{"compound": "clean (0001)-oriented α-Al2O3 surface", "system": "surface O atom (bonded to 5 Al; 2.1 Å below the adsorbate-free surface's top heavy atom; one of 3 alike) beside reacted SiMe2Cl2 (split into C2H6ClSi (on O) and Cl (on Al)), coverage = 0.73/nm2", "method": "r2SCAN+rVV10", "remark": "other products may be lower", "shortest O-Al bond distance [Å]": 1.88, "longest O–Al bond length [Å]": 2.23}